Calculated properties

1. Nb3WS7Te [Pm, #6]: r²SCAN+rVV10 density 5.547 g/cm³, mean distance to the nearest neighbour 2.469 Å, lattice constant a 5.787 Å, lattice constant b 3.346 Å, lattice constant c 12.59 Å, β of the conventional cell 90.33 °
2. NaTbO2 [R-3m]: PBEsol density 6.402 g/cm³, mean distance to the nearest neighbour 2.351 Å, lattice constant a 3.409 Å, lattice constant c 16.54 Å, mean distance from the O site to its 6 nearest neighbours 2.409 Å